Ni₁₅Sn₄Sb (P4/mmm, no. 123) was studied in DFT (LDA) (remark: doubtful: the average over energy may be far from the value at the Fermi level itself, and can even change the other way), where its DOS within ~0.4 eV of EF equals 0.644 states/eV per atom. In₄NP₂As (Pmm2, no. 25) was studied in HSE12, where its DOS within ~0.4 eV of EF equals 0.022 states/eV per atom. Within PET-MAD-S 1.6 (machine-learned potential), Ta5Pd (Cmmm) is found to have a mean atomic volume of 17.5 Å³ per atom. Within SCAN+rVV10, a PdNi₂P(001) slab (Cmcm, no. 63) (13.0 Å thick) is found to have a DOS within ~0.2 eV of EF of 0.532 states/eV per atom. The (100) surface of ScCuB (Cmcm) (3.4 Å film) was studied in GAM (remark: doubtful: it includes the strain energy of another functional's geometry), where its surface formation energy equals 2.13 J m⁻². A La-on-Ba substitution (9-fold site) in Ba₂CaAu (P4mm, no. 99) (1 in every 16 substituted) was studied in rMS-RPBEl, where its DOS within ~0.4 eV of EF equals 1.002 states/eV per atom. Within DFT (r2SCAN), Li₄Sr₂AsPH₂ (Amm2, no. 38) is found to have an effective mass of electrons of 0.82 m_0. A neutral interstitial F atom in InGaAlSb₃ (P3m1, no. 156) (36-atom cell, chemical potentials of the pure elements) was studied in r2SCAN+D3(BJ)-ATM, where its E_f equals -3.37 eV.